First-principles data

Formula; Symmetry; Case; Method; Result
NbAu₅; Cmmm; +2% (001) biaxial strain; r2SCAN meta-GGA; mean atomic volume 17.8 Å³/atom
ZnRhSi₂; P4/nmm; +4.5% [010] uniaxial strain, lateral dimensions fixed; DFT (PBEsol); "D(E) averaged from about 0.2 eV below to about 0.2 eV above EF 0.312 states/eV per atom; E_strain 15.55 meV atom⁻¹; stress along the uniaxial loading direction (positive for tension) 7.540 GPa"
W2CoAl3; R-3m; -3% biaxial strain in the (0001) plane; LAK; D(E) averaged from about 0.2 eV below to about 0.2 eV above EF 0.261 states/eV per atom
HfSnS₃Se; Cm; -2.4% [010] uniaxial strain, lateral dimensions fixed; rev-vdW-DF2; "D(E) averaged from about 0.2 eV below to about 0.2 eV above EF 0.154 states/eV per atom; E_strain 4.870 meV atom⁻¹; stress along the uniaxial loading direction (positive for tension) -2.853 GPa"
LiNaBi₂S₄; P2/m; in the unit cell of LiNaBi₂Se₄; DFT (PBEsol); computed E_gap 1.22 eV
TiVSi; P4/nmm; -; DFT (PBEsol); lowest zone-centre optic mode frequency (negative when imaginary) 163.4 cm-1
Ga5AlP2As4; Pmm2; +5.4% shear strain between [010] and [001]; optB88-vdW; orientationally averaged effective hole mass (harmonic average) 0.146 m_e
HfZrSbAs; P3m1; -; r2SCAN meta-GGA; "D(E) averaged from about 0.4 eV below to about 0.4 eV above EF 0.287 states/eV per atom; energy difference ΔE with respect to the P-6m2 ordered configuration 0.948 meV atom⁻¹"